Relaxed structures from a DFT study of Al on Hf's site next to Sc on Hf's site in HfZrO4 (Pc); polar orthorhombic phase, Hf and Zr in alternate (001) planes

They can include metastable forms, forms that only their symmetry keeps from distorting, and reference structures, such as a clean host or a free molecule. Many lattices were held, and may come from another functional. Learned potentials proposed many of the starting structures, and made any amorphous part.

A supercell with the defect (1 Al, 22 Hf, 96 O, 1 Sc and 24 Zr atoms, charge -1, net moment 1 μB), relaxed in HSE06:
144
Lattice="-5.2731 -10.1022 5.0861 -5.25 5.0511 -10.1482 5.2808 -5.0511 -10.1641" pbc="T T T"
Zr -0.113 -1.143 -17.818
O -1.4 -4.869 -16.488
O -1.378 0.183 -16.544
O -0.705 -2.194 -15.975
Hf -2.442 -6.211 -15.213
Hf 0.194 -3.859 -15.235
Hf -2.426 -1.178 -15.248
Al -4.831 -8.976 -14.979
O -3.818 -5.232 -13.96
O -1.184 -4.864 -13.972
O -3.804 -0.186 -13.968
O -1.172 0.178 -13.997
O 0.708 -2.853 -13.451
O -4.532 -7.944 -13.395
O -1.91 -7.22 -13.43
O -4.554 -2.875 -13.43
O -1.924 -2.177 -13.439
Zr -2.746 -8.894 -12.654
Zr -5.409 -6.264 -12.678
Zr -0.141 -6.224 -12.69
Zr -2.78 -3.86 -12.683
Zr 2.481 -3.867 -12.685
Zr -0.136 -1.169 -12.696
Zr -2.792 1.188 -12.698
O 3.684 -5.066 -11.585
O -4.02 -10.29 -11.402
O -1.393 -9.93 -11.395
O -4.041 -5.234 -11.398
O 1.153 -5.215 -11.406
O -1.427 -4.868 -11.41
O -4.043 -0.177 -11.411
O -1.428 0.181 -11.427
O -3.335 -7.899 -10.861
O -0.725 -7.261 -10.891
O 1.991 -2.871 -10.892
O -3.353 -2.846 -10.884
O -5.977 -2.204 -10.851
O -0.7 -2.19 -10.889
O -3.353 2.214 -10.892
O -5.964 -7.246 -10.833
Hf 0.198 -8.918 -10.16
Hf 2.83 -6.216 -10.169
Hf -2.447 -1.174 -10.16
Hf -2.434 -11.289 -10.143
Hf -5.052 -8.921 -10.139
Hf -2.434 -6.222 -10.135
Hf -5.083 -3.889 -10.136
Hf 0.212 -3.85 -10.149
Hf -5.08 1.168 -10.147
O 4.216 -4.853 -9.05
O -3.795 -10.277 -8.882
O -1.165 -9.929 -8.886
O -3.803 -5.22 -8.876
O 1.49 -5.207 -8.894
O -6.445 -4.879 -8.864
O -1.158 -4.881 -8.89
O -3.821 -0.184 -8.888
O -6.452 0.178 -8.876
O -1.203 0.183 -8.908
O 0.732 -7.906 -8.37
O 0.729 -2.855 -8.362
O -1.914 -2.19 -8.376
O -4.539 2.2 -8.37
O -1.887 -12.288 -8.338
O -4.538 -7.923 -8.339
O -7.181 -7.237 -8.333
O -1.912 -7.247 -8.344
O 3.364 -7.206 -8.348
O -4.555 -2.868 -8.344
O -7.206 -2.186 -8.311
Zr -0.123 -11.289 -7.642
Zr -2.756 -8.95 -7.565
Zr 2.495 -8.893 -7.61
Zr -5.415 -6.249 -7.598
Zr -0.141 -6.237 -7.605
Zr -2.778 -3.856 -7.598
Zr 2.517 -3.845 -7.634
Zr -5.425 -1.194 -7.598
Zr -0.148 -1.176 -7.626
Zr -2.787 1.183 -7.615
Zr -8.107 -3.865 -7.543
O -4.092 -10.236 -6.354
O -1.409 0.175 -6.362
O 1.22 -10.301 -6.335
O -1.38 -10.043 -6.325
O -4.055 -5.23 -6.321
O 1.223 -5.234 -6.335
O -6.714 -4.873 -6.31
O -1.417 -4.885 -6.332
O -4.056 -0.174 -6.336
O -9.404 -5.159 -6.236
O -0.487 -12.655 -5.795
O -3.338 -7.911 -5.784
O 1.907 -7.912 -5.806
O -0.73 -7.289 -5.821
O -5.986 -7.243 -5.788
O 1.929 -2.863 -5.797
O -3.37 -2.84 -5.812
O -6.024 -2.218 -5.793
O -0.726 -2.215 -5.84
O -3.342 2.191 -5.794
O -8.707 -2.835 -5.706
Hf 0.159 -8.959 -5.069
Hf -5.089 -8.926 -5.072
Hf -7.73 -6.227 -5.053
Hf -2.446 -6.232 -5.062
Hf -5.084 -3.873 -5.055
Hf 0.19 -3.862 -5.067
Hf -2.437 -1.173 -5.071
Sc -2.504 -11.272 -4.98
O -1.172 0.171 -3.86
O -3.865 -10.264 -3.795
O -1.19 -9.914 -3.785
O -9.042 -5.183 -3.786
O -3.809 -5.221 -3.804
O -6.436 -4.875 -3.791
O -1.175 -4.897 -3.815
O -3.831 -0.186 -3.812
O -4.558 -7.912 -3.273
O -7.196 -7.229 -3.265
O -1.926 -7.24 -3.274
O -4.562 -2.866 -3.273
O 0.702 -2.864 -3.283
O -1.914 -2.221 -3.335
O -1.913 -12.269 -3.202
Zr -2.78 -8.937 -2.54
Zr -0.154 -6.251 -2.53
Zr -5.411 -6.243 -2.523
Zr -2.772 -3.856 -2.529
Zr -0.168 -1.149 -2.486
O -1.429 -4.895 -1.254
O -4.045 -10.299 -1.237
O -1.421 -9.922 -1.236
O -4.052 -5.236 -1.242
O -3.352 -7.906 -0.742
O -5.991 -7.261 -0.721
O -3.368 -2.846 -0.738
O -0.742 -2.254 -0.736
Hf -2.451 -11.28 0.024
Hf -5.081 -8.931 0.001
Hf -2.464 -6.247 0.016
O -3.823 -10.28 1.312
O -3.832 -5.222 1.279
O -4.541 -7.896 1.751
